Formula  Space group  Theory  Result
ordered Ca4Cd0.5Zn0.5Fe3Si8O24  C2, monoclinic  r²SCAN+U  ρ 3.74 g/cm3; energy relative to competing phases 5 meV atom⁻¹
SnAs2  Pa-3, cubic  r²SCAN+rVV10  average volume per atom 23.8 A^3/atom